{"compound": "MgNi2As2 (103)", "space_group": "I4/mmm", "system": "no spin", "method": "DFT-r2SCAN", "electron work function [eV]": 4.6}
{"compound": "Ta11Ru6Hg2 (010)", "space_group": "Cmmm", "method": "DFT-r2SCAN", "surface energy γ [J/m²]": 0.5}
{"compound": "KNa2Cu2AgP2", "space_group": "P2/c", "method": "DFT-r2SCAN", "magnetization M [μB/atom]": 0.0}
{"compound": "ScWN3", "space_group": "R3c", "system": "(10-14) surface", "method": "DFT-r2SCAN", "surface energy γ [J/m²]": 1.5}